Computed values

crystal & symmetry & functional & calculated electronic band gap [eV] \\
\hline
CsCuSe & Cmcm & DFT-PBEsol & 1.47 \\